Calculated properties

## gas-phase reaction Y(NMe2)3 + NH3 → Y(NH2)(NMe2)2 + HNMe2
ωB97M-V//PBE0-D3(BJ) results
remark: not checked against measurements
reaction enthalpy at 298 K: -5.2 kJ/mol
Gibbs energy of reaction at 298 K and 1 bar: -12 kJ/mol
Gibbs energy of reaction at 500 K and 1 bar: -18 kJ/mol
Gibbs energy of reaction at 700 K and 1 bar: -24 kJ/mol

## Al(CH3)2 + H2O abstraction channel of the gas-phase AlH(CH3)2 + OH reaction
PW6B95-D3(BJ)//ωB97X-D3(BJ) results
reaction enthalpy at 298 K: -136.3 kJ/mol

## the gas-phase reaction SiH2(NMe2)2 + HF → SiH2F(NMe2) + HNMe2
PBE0-D3(BJ) results
remark: not checked against measurements
reaction enthalpy at 298 K: -78.4 kJ/mol
reaction entropy at 298 K and 1 bar: 28 J/(mol K)

## gas-phase reaction SiCl(CH3)3 → SiCl(CH3)2 + CH3
PBE0-D3(BJ) results
remark: not checked against measurements
reaction enthalpy at 298 K: 375.2 kJ/mol
reaction entropy at 298 K and 1 bar: 173 J/(mol K)

## gas-phase reaction CH3Br → CH3 + Br
CCSD(T)//PBE0-D3(BJ) results
reaction enthalpy at 298 K: 287.4 kJ/mol

## gas-phase reaction Hf(NMe2)3(NEt2) → Hf(NHEt)(NMe2)3 + C2H4
CCSD(T)//PBE0-D3(BJ) results
remark: not checked against measurements
reaction enthalpy at 298 K: 79.4 kJ/mol

## vapor-phase SiH2 insertion into a bond of SiH(CH3)3 producing CH3Si(CH3)2SiH3
PBE0-D3(BJ)//ωB97X-D3(BJ) results
reaction enthalpy at 298 K: -244.7 kJ/mol

## the gas-phase reaction Be(OiPr)2 → Be(OH)(OiPr) + propene
r2SCAN-D4//PBE0-D3(BJ) results
remark: not checked against measurements
reaction enthalpy at 298 K: 61.0 kJ/mol

## gas-phase reaction Ge(iBu)4 → GeH(iBu)3 + Me2C=CH2
ωB97M(2)//PBE0-D3(BJ) results
remark: not checked against measurements
reaction enthalpy at 298 K: 102.7 kJ/mol

## gas-phase reaction MoF3 → MoF2 + F
r2SCAN+rVV10//PBE0-D3(BJ) results
reaction enthalpy at 298 K: 534.6 kJ/mol

## gas-phase reaction SiBr3N(CH3)2 → SiBr3NCH3 + CH3
r2SCAN-D4//PBE0-D3(BJ) results
reaction enthalpy at 298 K: 321.6 kJ/mol

## gas-phase addition pathway from MoO2Cl2 + SiH4 to Mo(SiH3O)(OH)Cl2
PW6B95-D3(BJ)//ωB97X-D3(BJ) results
remark: not checked against measurements
reaction enthalpy at 298 K: -73.0 kJ/mol

## the gas-phase silylation Ni(CH2CHCH2)Cp + Si2H6 → Ni(SiH3)Cp + SiH3CH2CHCH2
CCSD(T)//ωB97X-D3(BJ) results
remark: not checked against measurements; a large T1 diagnostic
reaction enthalpy at 298 K: 134.6 kJ/mol

## gas-phase reaction Al(CH3CH(CH2)CH3)2F → Al(CH3CH(CH2)CH3)(CH3)F + CH3CHCH2
RPBE//PBE0-D3(BJ) results
remark: not checked against measurements
reaction enthalpy at 298 K: 35.9 kJ/mol

## HfF3 + SiH3F abstraction channel of the gas-phase HfF4 + SiH3 reaction
ωB97M-V//ωB97X-D3(BJ) results
remark: this method missed its lab check on transition metals' reaction enthalpies; strong spin-orbit coupling is left out
reaction enthalpy at 298 K: 29.8 kJ/mol
Gibbs energy of reaction at 100 °C and 1 bar: 25.2 kJ/mol
Gibbs energy of reaction at 200 °C and 1 bar: 24.6 kJ/mol
Gibbs energy of reaction at 300 °C and 1 bar: 24.3 kJ/mol
Gibbs energy of reaction at 400 °C and 1 bar: 24.1 kJ/mol

## the gas-phase reaction SiH2F2 → SiF2 + H2
r2SCAN+rVV10//PBE0-D3(BJ) results
remark: not checked against measurements
reaction enthalpy at 298 K: 155.1 kJ/mol